First-principles data

Within HSE06, a (001) slab of CoY<sub>6</sub>Br<sub>10</sub> (space group P-1, no. 2) (thickness t = 8.4 Å) is found to have a surface energy per unit area of 0.1 J m⁻². Au<sub>Pb</sub> in CrPbCs<sub>2</sub>Cl<sub>6</sub> (space group I4/m, no. 87) (on 1 of 4 sublattice sites) was studied in HSE06, where its density of states within about 0.4 eV of the Fermi energy equals 0.053 states/eV per atom, its DOS spin polarization near E<sub>F</sub> equals 100 %, its net spin magnetization integrated over the cell equals 15 μ_B and its largest on-site spin moment equals 3.570 μ_B.